Al₂NiZr₆ (space group P6̄2m); r2SCAN; plasma frequency 3.84 eV; rms electron group velocity at EF 3.19 ×10⁵ m/s; product of electrical resistivity ρ and carrier mean free path λ 11.7 ×10⁻¹⁶ Ω m²; minimum plasma frequency 2.30 eV; maximum Drude plasma frequency 5.79 eV; electrical resistivity times electron mean free path (ρ·λ) for transport along the best axis 5.77 ×10⁻¹⁶ Ω m²
AmCu₂La₃O₁₀Ra₂ (space group Amm2); r²SCAN+U; average volume per atom 15.3 Å^3/atom